Within hybrid DFT (HSE06), Be4MgS5 (P21, #4) is found to have a calculated direct band gap of 5.03 eV. Within hybrid DFT (HSE06), rock-salt CdO is found to have a calculated direct band gap of 2.27 eV, a calculated density of 8.18 g/cm^3 and an energy relative to competing phases of -302 meV atom⁻¹. As measured, it has a smallest direct gap of 2.29 eV (polycrystal, optical, degenerate n-type, annealed at 1000 C, Burstein-shifted, photocurrent spectroscopy) and a density of 8.15 g/cm³ (rock-salt). Within DFT (r2SCAN), Be2B2O5 (Pna21, #33) is found to have a calculated direct band gap of 9.09 eV. Within hybrid DFT (HSE06), Zn4SeS3 (Amm2, #38) is found to have a calculated direct band gap of 3.10 eV and a calculated SOC-corrected band gap of 3.03 eV.